1. K2TiO3 in Cmcm, Zr incorporated on the Ti sublattice, sublattice concentration 1/6: r2SCAN computed largest spacing between adjacent energy levels near the Fermi level 4.032 eV, computed E_LUMO − E_HOMO 4.032 eV
2. ZnTe in F-43m, Pd incorporated on the Zn sublattice, sublattice concentration 1/16: HSE06 (remark: doubtful) total spin magnetic moment of the cell 0.250 Bohr magnetons, largest atomic spin magnetic moment 0.083 Bohr magnetons
3. In4Ga3PAs6 in P1: r2SCAN+rVV10 computed largest spacing between adjacent energy levels near the Fermi level 0.400 eV, computed E_LUMO − E_HOMO 0.400 eV
4. TaNi3 in Pm-3n, neutral Ta vacancy, 32-atom cell, Ni-rich: PET-OMat-S (machine-learned potential) defect formation energy 2.76 eV